DFT results

Task: estimate the r2SCAN result for AgSi₁₅C₁₆ (Cm).
Answer: volume per atom 10.6 Å3/atom